Simulation summary

crystal & symmetry & functional & remark & elastic Debye temperature [K] \\
\hline
BeCuAlSe3 & Cm & DFT (PBEsol) & - & 333.2 \\
CsNaO & P4/nmm & DFT (LDA) & doubtful: it relaxed to a cell whose proportions differ from the given one's by over 8% & 222.4 \\